DFT results

At the r2SCANh level, Sr$_4$Ga$_6$O$_9$Cl$_8$ in #148 shows a ΔE$_f$ of -2.40 eV/atom.

At the r2SCAN+rVV10 level, ScWP$_2$ in #2 shows a V/N of 16.4 Å³/atom.

According to r2SCAN+rVV10, LaAl3Te6 in C2/m has a ρ of 4.65 g cm⁻³, an energy relative to the most stable decomposition products of 91 meV/atom and an atomisation energy per atom of 3.82 eV/atom.

According to r²SCAN, BaMn2Cr2F12 in P-4m2 has a total magnetic moment per atom of 0.94 μ_B/atom.

According to r²SCAN, ZrRuO$_4$ in #13 has a total magnetic moment per atom of 0.00 μ_B/atom.

At the r²SCAN level, AgNbO$_4$ in #1 shows a total magnetic moment per atom of 0.00 μ_B/atom.

According to r²SCAN, Fe$_2$Co$_3$Sn in #129 has a ΔE$_f$ of -0.09 eV/atom.

At the r²SCAN level, FeOs in #129 shows a V/N of 13.1 Å³/atom.

At the r²SCAN level, the (110) surface of Mn3Ni24Si5 in Pm-3m shows a specific surface energy of 2.35 J m-2.

According to r2SCAN+rVV10, ScCrTaO$_7$ in #43 has a calculated minimum direct band gap of 2.45 eV.

At the r²SCAN level, Li$_2$Ti$_2$VN$_5$ in #5 shows a V/N of 9.2 Å³/atom.

According to r²SCAN, La5Th8PuAm in P3m1 has a total magnetic moment per atom of 0.00 μ_B/atom.

According to r2SCAN+U+rVV10, CaMnAl2O6 in C2/m has a total magnetic moment per atom of 0.00 μ_B/atom.

According to r2SCAN+U, barium hypomanganate in #166 has a ΔE$_f$ of -2.46 eV/atom.

According to r2SCAN+rVV10, Nb2SeS2 in P1 has a V/N of 19.1 Å³/atom.

At the LDA against the same structure relaxed again level, HPC-bismuth sesquioxide (compare: structure) shows a total energy in the local density approximation minus that of the lower structure in the attempt's report of 29 meV/atom.

According to GGA-PBEsol, a (10-10)-oriented Nb$_4$Mn$_6$CoSi surface in #164 (spin polarization neglected) has a work function Φ of 4.27 eV.

According to r²SCAN, CrAlSi2 in Cmcm has a ρ of 4.13 g cm⁻³, an energy relative to the most stable decomposition products of 155 meV/atom, an atomisation energy per atom of 4.15 eV/atom and a total density of states (TDOS) at E$_F$ of 0.35 per eV per atom.

According to r²SCAN, Cs$_2$BaTe$_2$O$_8$ in #8 has a ΔE$_f$ of -1.69 eV/atom.

According to r2SCAN+U+rVV10, CsFe$_{12}$Si$_{16}$O$_{48}$ in #3 has a total magnetic moment per atom of 0.01 μ_B/atom.

At the r2SCAN+rVV10 level, orthorhombic lithium superoxide shows a maximum local magnetic moment of 0.27 μ_B, a saturation magnetisation μ_0M_s of 0.00 T and an energy of the lowest non-ferromagnetic order relative to the ferromagnetic state of -21 meV per magnetic atom.

At the r2SCAN+rVV10 level, Au$_2$SnMoS$_6$ in #6 shows a V/N of 21.7 Å³/atom.

According to r2SCAN+rVV10, Pt$_2$SnVSe$_6$ in #58 (remark: the magnetic order is undecided) has a total magnetic moment per atom of 0.07 μ_B/atom.

At the r2SCAN+DMFT at 600 K with no U on the anions and a fixed double counting level, RbTiTe2 in R-3m (double counting: fixed, bands: r2scan, kelvin: 600) shows a proportion of states on the magnetic ions at the poorer edge of the DMFT band gap, defined as 0 if the gap is absent or set by a broad band of 0.00 %.

According to HSE, Mn$_2$Al$_2$O$_7$ in #2 has a calculated minimum direct band gap of 3.01 eV.

According to HSE, VSI in #11 has a calculated VBM–CBM gap of 1.03 eV.

At the r2SCAN+rVV10 level, WS4 in P21 shows a calculated minimum direct band gap of 1.99 eV.

According to r²SCAN, FePdPt in P3m1 has a ρ of 13.83 g cm⁻³, an energy relative to the most stable decomposition products of 71 meV/atom, an atomisation energy per atom of 5.00 eV/atom and a total density of states (TDOS) at E$_F$ of 0.64 per eV per atom.

According to r²SCAN, CuGaO in P4/nmm has a ρ of 6.84 g cm⁻³, an energy relative to the most stable decomposition products of 297 meV/atom, an atomisation energy per atom of 4.10 eV/atom and a total density of states (TDOS) at E$_F$ of 0.04 per eV per atom.

At the r2SCAN+rVV10 level, GaGeO$_2$ in #12 (spin polarization neglected) shows a V/N of 15.3 Å³/atom.

At the r2SCAN+rVV10 level, Ba$_2$Zn$_4$Mn$_2$As$_2$Te$_5$ in #164 shows a total magnetic moment per atom of 0.00 μ_B/atom.

At the r²SCAN level, VFeSi in Pnma shows a maximum local magnetic moment of 2.28 μ_B, a saturation magnetisation μ_0M_s of 0.00 T, a magnitude of the spin polarization at the Fermi level of 0.00 % and an energy of the lowest non-ferromagnetic order relative to the ferromagnetic state of -34 meV per magnetic atom.